According to PBEsol ΔSCF on r²SCAN+rVV10 geometries, a Br atom (bonded to 2 Hf of the surface) of reacted SiBr4 (split into Br3Si (on Hf and O) and Br (on Hf)) on clean (-111) face of HfO$_2$ in the monoclinic phase (coverage 0.76 × 10¹⁴ cm⁻²) (remark: not checked against measurements; other products may be lower) has a chemical shift ΔE$_b$ of the bromine 3d5/2 binding energy relative to bromine bonded to silicon in SiBr$_4$ vapour of -2.90 eV.
At the HSE06 ΔSCF on r²SCAN+rVV10 geometries level, a Br atom (bonded to H, and to Zr of the surface) of intact adsorbed HBr on clean (-111) face of ZrO$_2$ in the monoclinic phase (coverage 0.75 × 10¹⁴ cm⁻²) (remark: not checked against measurements; at best metastable, as a reacted form is lower) shows a chemical shift ΔE$_b$ of the bromine 3d5/2 binding energy relative to bromine bonded to hydrogen in HBr vapour of -0.56 eV.
At the r²SCAN ΔSCF on r²SCAN+rVV10 geometries level, a Br atom (bonded to Cu of the surface) of reacted HBr (split into Br (on Cu) and H (on O)) on bare Cu$_2$O (111) substrate (coverage 0.81 × 10¹⁴ cm⁻²) (remark: not checked against measurements; another termination may be more stable; the surface is metastable, as it has a lower form; includes a rearrangement of the slab; other products may be lower) shows a chemical shift ΔE$_b$ of the bromine 3d5/2 binding energy relative to bromine bonded to hydrogen in HBr vapour of -3.83 eV, an initial-state term of ΔE$_B$(Br 3d5/2) relative to Br attached to H in HBr gas of -0.81 eV and a final-state contribution to the Br 3d5/2 core-level shift relative to Br bonded to H in gas-phase HBr of -3.02 eV.
At the RPBE ΔSCF on r²SCAN+rVV10 geometries level, a Br atom (bonded to 3 Cu of the surface; one of 2 alike) of reacted GaBr3 (split into BrGa (on Cu) and 2 × Br (on Cu)) on adsorbate-free Cu (111) facet (coverage 1.14 × 10¹⁴ cm⁻²) (remark: not checked against measurements; other products may be lower) shows a ΔBE(Br 3d5/2) vs. Br bonded to Ga in GaBr$_3$(g) (adsorbate-free surface work function Φ added) of -2.88 eV.
At the HSE06 ΔSCF on r²SCAN+rVV10 geometries level, a Br atom (no bond to the surface; accepting 3 H bonds from O) of reacted HBr (split into Br (with no bond to the surface) and H (on O)) on (0001) face of AlN with three quarters of its outermost aluminum atoms bound to OH and the remainder to H$_2$O (coverage 1.00 × 10¹⁴ cm⁻²) (remark: not checked against measurements; the slab has an unscreened polarization field; the surface is metastable, as it has a lower form; other products may be lower) shows a chemical shift ΔE$_b$ of the bromine 3d5/2 binding energy relative to bromine bonded to hydrogen in HBr vapour of -4.68 eV.